Cd$_{4}$MgSe$_{3}$Te$_{2}$ (Cm, No. 8), neutral vacancy on the Te sublattice (next to 4 Cd), 30-atom supercell, referenced to the pure elements
functional: PBE
remark: doubtful: it includes the strain energy of another functional's geometry
defect formation energy: 2.1 eV

Ag$_{3}$As (P6$_{3}$/mmc, No. 194), neutral Ag interstitial, 24-atom supercell, Ag-rich conditions
functional: r2SCAN
defect formation energy: 1.3 eV

TaTiSi$_{4}$ (Amm2, No. 38), neutral Ta-on-Ti antisite, 30-atom supercell, referenced to the pure elements
functional: LDA
remark: doubtful: it includes the strain energy of another functional's geometry
defect formation energy: 1.0 eV

stishovite (SiO$_{2}$) (P4$_{2}$/mnm, No. 136), neutral O interstitial, 24-atom supercell, Si-rich conditions
functional: PBEsol+D3(BJ)
remark: doubtful: it includes the strain energy of another functional's geometry
defect formation energy: 9.3 eV

GeSi$_{2}$O$_{6}$ (C2, No. 5), neutral vacancy on the Ge sublattice, 36-atom supercell, referenced to the pure elements
functional: PBEsol
defect formation energy: 12.9 eV

W$_{2}$MoS$_{6}$, neutral S-on-Mo antisite in a sheet, 36-atom supercell, referenced to the pure elements
functional: PBE+rVV10L
remark: doubtful: it includes the strain energy of another functional's geometry
defect formation energy: 6.0 eV

ScAlN2 (C2/m), neutral N vacancy (next to 2 Al and 4 Sc), 24-atom cell, from the pure elements
functional: PBEsol
defect formation energy: 3.8 eV

NbSSe (Pm, No. 6), neutral vacancy on the Nb sublattice (next to 4 S and 2 Se), 36-atom supercell, referenced to the pure elements
functional: PBE+D3(BJ)
remark: doubtful: it relaxed to a cell whose proportions differ from the given one's by over 8%
defect formation energy: 5.1 eV

PdPtGeSi (Pmc2$_{1}$, No. 26), neutral Pt interstitial, 32-atom supercell, referenced to the pure elements
functional: PBEsol
defect formation energy: 1.3 eV

MoWS$_{4}$, neutral vacancy on the S sublattice (next to 2 Mo and 1 W) in a sheet, 36-atom supercell, referenced to the pure elements
functional: PBE
defect formation energy: 2.7 eV

Zn$_{2}$CuNi (Pmmm, No. 47), neutral Cu-on-Ni antisite, 32-atom supercell, referenced to the pure elements
functional: SevenNet-l3i5 (machine-learned potential)
defect formation energy: 0.3 eV

PtZrSi (Pnma, No. 62), neutral Pt-on-Zr antisite, 24-atom supercell, referenced to the pure elements
functional: TPSS
remark: doubtful: it includes the strain energy of another functional's geometry
defect formation energy: 2.8 eV

Ge$_{3}$C (P3m1, No. 156), neutral vacancy on the Ge sublattice (site 4 of 6), 32-atom supercell, C-rich conditions
functional: PBEsol
defect formation energy: 0.6 eV

wurtzite GaN (P6$_{3}$mc, No. 186), neutral N interstitial, 36-atom supercell, Ga-rich conditions
functional: PBE
remark: doubtful: it includes the strain energy of another functional's geometry
defect formation energy: 6.5 eV

Ge$_{5}$SiN$_{8}$ (I$\bar{4}$, No. 82), neutral Si interstitial, 28-atom supercell, referenced to the pure elements
functional: PET-OMat-S (machine-learned potential)
defect formation energy: 5.1 eV

rock-salt ZrN (Fm$\bar{3}$m, No. 225), neutral vacancy on the N sublattice, 32-atom supercell, N-rich conditions
functional: r2SCAN
remark: doubtful
defect formation energy: 3.6 eV

SnGe3S2Se2 (Pm), neutral S interstitial, 32-atom cell, from the pure elements
functional: SevenNet-0 (machine-learned potential)
remark: doubtful: it includes the strain energy of another functional's geometry
defect formation energy: 0.8 eV

Bi$_{2}$Te$_{2}$Se (R3m, No. 160), neutral vacancy on the Bi sublattice (next to 3 Se and 3 Te), 35-atom supercell, referenced to the pure elements
functional: LDA
remark: doubtful: it includes the strain energy of another functional's geometry
defect formation energy: 2.6 eV

In$_{2}$BAs$_{3}$ (P3m1, No. 156), neutral In interstitial, +3% biaxial epitaxial strain on (0001) (ordered-phase indexing), 24-atom simulation cell, elemental phases as reference
functional: WC
remark: doubtful: it includes the strain energy of another functional's geometry
defect formation energy: 0.9 eV

IrRuBr$_{6}$ (P$\bar{3}$1m, No. 162), neutral Ir interstitial, 24-atom supercell, referenced to the pure elements
functional: SevenNet-l3i5 (machine-learned potential)
remark: doubtful: it includes the strain energy of another functional's geometry
defect formation energy: 2.1 eV

In$_{3}$Sc$_{4}$N$_{7}$ (Cm, No. 8), neutral Sc-on-In antisite (site 3 of 3), 42-atom supercell, referenced to the pure elements
functional: PBEsol
defect formation energy: -4.2 eV

ZrSnSe4 (P-3m1), neutral Sn vacancy, 24-atom cell, from the pure elements
functional: PBE+D3(BJ)
defect formation energy: 3.1 eV

MoSSe (P$\bar{6}$m2, No. 187), neutral Mo-on-Se antisite, 24-atom supercell, referenced to the pure elements
functional: r2SCAN+rVV10
defect formation energy: 4.8 eV

Al$_{2}$ScBiO$_{6}$ (R3, No. 146), neutral interstitial Li atom, 40-atom supercell, referenced to the pure elements
functional: PBE
remark: doubtful: it includes the strain energy of another functional's geometry
defect formation energy: 1.7 eV

GaIn$_{4}$P$_{3}$As$_{2}$ (Cm, No. 8), neutral P interstitial, 30-atom supercell, referenced to the pure elements
functional: PBE+D4
remark: doubtful: it includes the strain energy of another functional's geometry
defect formation energy: 1.9 eV

LiAsSe2 (C2/m), neutral Li interstitial, 32-atom cell, from the pure elements
functional: PBE
remark: doubtful: it includes the strain energy of another functional's geometry
defect formation energy: -1.2 eV

Ir2NiSi6 (C2/m), neutral Ni-on-Si antisite (next to 2 Ir, 2 Ni and 6 Si), 36-atom cell, from the pure elements
functional: PBEsol
defect formation energy: 1.1 eV

BiSnSbS$_{4}$, neutral Bi-on-Sb antisite in a sheet, 28-atom supercell, referenced to the pure elements
functional: PBEsol
defect formation energy: -0.3 eV

Si$_{3}$CGe$_{2}$ (I$\bar{4}$m2, No. 119), neutral Si-on-Ge antisite, 30-atom supercell, referenced to the pure elements
functional: PBEsol
defect formation energy: -0.4 eV

Ge3Si5 (P3m1), neutral Ge vacancy (site 3 of 3), 32-atom cell, Ge-rich
functional: vdW-DF
remark: doubtful: it includes the strain energy of another functional's geometry
defect formation energy: 2.4 eV

Ni$_{5}$Zr (F$\bar{4}$3m, No. 216), neutral vacancy on the Zr sublattice, 24-atom supercell, Zr-rich conditions
functional: PBE
defect formation energy: 5.6 eV

ZnCdTi2O6 (R3), neutral Zn-on-Cd antisite, 40-atom cell, from the pure elements
functional: MACE-MPA-0 (machine-learned potential)
defect formation energy: -0.4 eV